First-principles data

crystal; symmetry; system; theory; result
niobium silicide (NbSi); P2₁3, No. 198; Ta atom occupying a Nb lattice site, 1 in 16; r²SCAN; "unit cell dimension a 5.042 Å; avg. dopant–NN distance (13 neighbors) 2.882 Å; per-atom volume change ΔV/V_0 -0.100 %"
barium palladium chloride (BaPdCl₄); Pbcn, No. 60; Sb atom occupying a Pd lattice site, 1 in 4; r²SCAN; "unit cell dimension a 7.204 Å; b 12.96 Å; lattice parameter c 7.293 Å; avg. dopant–NN distance (4 neighbors) 2.603 Å; per-atom volume change ΔV/V_0 3.389 %"